First-principles data

- CoCr2Se4 [C2/m]: DFT-r2SCAN electron effective mass m_e* along the b direction 3.0 mₑ, a-axis electron effective mass 11 mₑ
- CoInTiS3 [P21/m]: DFT-r2SCAN electron effective mass m_e* along the b direction 0.90 mₑ, conduction-band effective mass along the [101] axis 2.7 mₑ, effective electron mass at 15° to the [10−1] direction 10 mₑ
- Ba2ZrSe2S2 [I4/mmm]: r²SCAN+rVV10 m_e* in the ab plane 0.20 mₑ
- C7H7ClCuNO2 [P21/c]: r²SCAN+rVV10 effective mass of electrons normal to the (100) plane 8.1 mₑ, electron effective mass m_e* along the b direction 8.2 mₑ, conduction-band effective mass along c 15 mₑ
- Cs3LiTi7O16 [P1]: DFT-r2SCAN conduction-band effective mass along the [110] axis 1.1 mₑ, conduction-band effective mass along the [1−10] axis 5.4 mₑ
- BaSrGa4O8 [Imm2]: DFT-r2SCAN conduction-band effective mass along c 0.35 mₑ, electron effective mass m_e* along the b direction 0.37 mₑ, a-axis electron effective mass 0.42 mₑ
- Sr4Pd4O11 [Pm]: DFT-r2SCAN electron effective mass m_e* along the b direction 0.63 mₑ, effective electron mass at 5° to the [10−1] direction 5.7 mₑ, effective electron mass at 4° to the [101] direction 6.3 mₑ
- Rb3BS3 [P21/c]: r²SCAN+rVV10 electron effective mass m_e* along the b direction 2.3 mₑ, effective mass of electrons at an angle of 3° to the crystallographic a axis 3.4 mₑ, electron m* at 3° relative to the a–b plane normal 11 mₑ
- LaNb(PO4)2(SO4) [Cc]: DFT-r2SCAN conduction-band effective mass along c 3.1 mₑ, electron effective mass m_e* along the b direction 7.8 mₑ
- CsRb2NpF6 [C2/m]: DFT-r2SCAN effective mass of electrons at an angle of 14° to the crystallographic a axis 0.51 mₑ, electron effective mass m_e* along the b direction 0.53 mₑ, electron m* at 14° relative to the a–b plane normal 0.58 mₑ
- C4H6O2S4 [P-1]: r²SCAN+rVV10 electron effective mass at 23° from the normal to the bc plane 2.9 mₑ, effective electron mass at 13° to the [1−1−1] direction 4.6 mₑ, effective electron mass at 8° to the [01−1] direction 7.9 mₑ
- Sr2FeNbO6 [P21/c]: r²SCAN+U electron effective mass m_e* along the b direction 1.6 mₑ, electron effective mass at 18° from the normal to the bc plane 2.5 mₑ, effective mass m_n* for electrons 18° away from the c axis 12 mₑ
- C7H16AgB11N4 [P-1]: r²SCAN+rVV10 effective electron mass at 2° to the [10−1] direction 3.8 mₑ, effective electron mass at 8° to the [101] direction 12 mₑ
- BaSb2S4 [P21/c]: r²SCAN+rVV10 electron effective mass m_e* along the b direction 0.94 mₑ, electron effective mass at 5° from the normal to the bc plane 1.1 mₑ, effective mass m_n* for electrons 5° away from the c axis 1.6 mₑ
- ZnNiP2O7 [P-1]: r²SCAN+U electron m* at 13° relative to the a–b plane normal 33 mₑ
- NaGaP2Se6 [P-31c]: r²SCAN+rVV10 m_e* in the ab plane 0.26 mₑ, conduction-band effective mass along c 0.34 mₑ
- Sr8As5I [I-4]: r²SCAN+rVV10 m_e* in the ab plane 1.6 mₑ, conduction-band effective mass along c 0.99 mₑ
- K2PbZn2Se4 [C2/m]: r²SCAN+rVV10 effective mass of electrons at an angle of 8° to the crystallographic a axis 0.22 mₑ, electron effective mass m_e* along the b direction 0.56 mₑ, electron m* at 8° relative to the a–b plane normal 2.1 mₑ
- C10H18O10Sr [P-1]: r²SCAN+rVV10 effective mass of electrons at an angle of 2° to the crystallographic a axis 6.1 mₑ
- C2H5N5 [P21/c]: r²SCAN+rVV10 effective mass of electrons at an angle of 4° to the crystallographic a axis 1.3 mₑ, electron effective mass m_e* along the b direction 2.4 mₑ, electron m* at 4° relative to the a–b plane normal 2.7 mₑ
- Sr2BiCu3O6 [P4/mmm]: DFT-r2SCAN m_e* in the ab plane 0.70 mₑ, conduction-band effective mass along c 9.9 mₑ
- (NH4)2HAsO4 [P21/c]: r²SCAN+rVV10 electron effective mass at 4° from the normal to the bc plane 0.52 mₑ, conduction-band effective mass normal to that direction 0.51 mₑ
- MgFeVO4 [P41]: r²SCAN+U m_e* in the ab plane 3.8 mₑ, conduction-band effective mass along c 2.9 mₑ
- SrBi2SnO6 [R3]: DFT-r2SCAN m_e* in the ab plane 1.6 mₑ, conduction-band effective mass along c 0.84 mₑ
- C9H21P [P-1]: r²SCAN+rVV10 effective electron mass at 16° to the [10−1] direction 1.2 mₑ, electron effective mass m_e* (15° off the b-axis) 2.1 mₑ, effective electron mass at 33° to the [111] direction 3.4 mₑ
- YW2MoO8 [P2/c]: r²SCAN+U electron effective mass m_e* along the b direction 2.7 mₑ, effective electron mass at 27° to the [101] direction 4.3 mₑ
- Ce5Ta2O12 [C2/m]: r²SCAN+U conduction-band effective mass along c 2.0 mₑ, electron effective mass m_e* along the b direction 2.7 mₑ
- CsTa(AsO4)2 [C2/m]: DFT-r2SCAN electron effective mass m_e* along the b direction 0.63 mₑ, a-axis electron effective mass 0.91 mₑ
- Ga(NH3)3F3 [P21/c]: r²SCAN+rVV10 effective mass of electrons at an angle of 9° to the crystallographic a axis 0.51 mₑ, conduction-band effective mass normal to that direction 0.49 mₑ
- BaAl4Te7 [Pc]: r²SCAN+rVV10 effective mass of electrons at an angle of 3° to the crystallographic a axis 0.17 mₑ, electron effective mass m_e* along the b direction 0.81 mₑ, electron m* at 3° relative to the a–b plane normal 1.1 mₑ
- K3Y2RhO6 [C2/m]: DFT-r2SCAN effective electron mass at 8° to the [10−1] direction 2.6 mₑ, electron effective mass m_e* along the b direction 9.7 mₑ, conduction-band effective mass along the [101] axis 10 mₑ
- NaCuAl2Se4 [I-42m]: DFT-r2SCAN m_e* in the ab plane 0.20 mₑ, conduction-band effective mass along c 0.26 mₑ